{"formula": "BaPtSi3", "sg": "No. 107", "case": "Pd dopant on a Pt site (PdPt), on 1 of 5 sublattice sites", "xc": "HSE06", "DOS within ~0.4 eV of EF [states/eV per atom]": 0.283}
{"formula": "ZrIn3", "sg": "No. 139", "case": "(100) face, d_slab = 6.3 Å", "xc": "r2SCAN+SOC", "work function φ [eV]": 4.13}